Calculated properties

* V_O with added H near the a-HfO2/a-SiO2 interface, 0.3 Å from interface 1 on the amorphous HfO2 side: HISS (remark: one site in one model; shallow levels aren't counted; the passivant doesn't stay bonded at the defect; includes a wider rearrangement of the stack; its depth differs with its charge) stable charge with the Fermi level at the VBM of amorphous HfO2 3 e, stable charge with the Fermi level at the CBM of amorphous HfO2 -1 e